We ran DFT-HSE06 on the neutral point defect Vac(W) in a sheet of WS2 (tungsten sulfide) (36-atom host supercell) and found that its theoretical largest energy gap near the Fermi level is 0.959 eV and its theoretical energy separation between the highest filled and lowest empty states is 0.785 eV.
We ran LAK on the point defect Se(As) (6-fold site) in a sheet of As2Te3 (1-in-12 replacement) and found that its theoretical largest energy gap near the Fermi level is 0.509 eV and its theoretical energy separation between the highest filled and lowest empty states is 0.000 eV.